DFT results

- Al2SnB2O6F2 [I41/amd]: r2SCAN mh* (∥ c) 1.7 m_e
- Ca4PNBr2 [P2/m]: r2SCAN shifted to the HSE06 gap calculated onset energy in excess of the band gap Eg 0.11 eV, absorption threshold for vertical transitions at α = 10 μm⁻¹ 3.18 eV, direct-transition absorption coefficient α(589 nm) 0.00 per μm, ideal PCE at 0.5 μm absorber thickness (direct transitions only) 15.7 %
- LuBa2S3Br [P4/nmm]: r2SCAN+rVV10 average Ba Bader charge 1.53 e, average Lu Bader charge 1.92 e, average S Bader charge -1.39 e, average Br Bader charge -0.82 e
- Au4MgY2La [R-3m]: r2SCAN incompressibility 70 GPa
- GaAg4Ca5 [P4/mmm]: r2SCAN calculated bandgap 0.00 eV
- La3CuAl3Sn2 [P-62m]: r2SCAN Im ε_inter at ħω = 0.5 eV 23, Im ε_inter at ħω = 0.75 eV 16, Im ε_inter at ħω = 1 eV 25, Im ε_inter at ħω = 1.25 eV 38, Im ε_inter at ħω = 1.5 eV 31, Im ε_inter at ħω = 2 eV 26
- Zr6CP2 [C2/m]: r2SCAN unscreened Drude plasma energy 2.95 eV, minimum Drude plasma frequency over polarization directions 2.18 eV, lowest volume plasmon energy Ep 18.03 eV, αs (opaque sample) 48 %, fraction of daylight transmitted by a 10-nm-thick film 26 %, width of the photon-energy range with hyperbolic dispersion 0.00 eV
- CoVNb [Imma]: r2SCAN (remark: metallic, and in good metals electrons carry most of the heat) Pugh ratio (K/G) 2.41, speed of longitudinal sound waves 6.22 km/s, vt 3.22 km/s, average sound velocity 3.60 km/s, Debye temperature TD 447 K, minimum lattice contribution to the thermal conductivity 1.2 W m⁻¹ K⁻¹
- NiBa4SbO8 [Cmmm]: r2SCAN+U incompressibility 102 GPa
- Ni4LaGe2 [I4/mcm]: r2SCAN avg. Bader vol. (La) 20.6 Å3, avg. Bader vol. (Ni) 12.3 Å3, avg. Bader vol. (Ge) 16.3 Å3
- Ti2Eu2BaO7 [I4/mmm]: HSE06 calculated bandgap 0.55 eV
- AgCu4Pd15 [P4/mmm]: r2SCAN real part of the dielectric function at 633 nm -13, imaginary part of the dielectric function at 633 nm 18